With rev-vdW-DF2, we obtain for SiCl3CH3 on Co(0001) a C-H bond length within the adsorbate of 1.10 Å, a C-Si bond length within the adsorbate of 1.84 Å and a longest Si-Cl bond length within the adsorbate of 2.08 Å.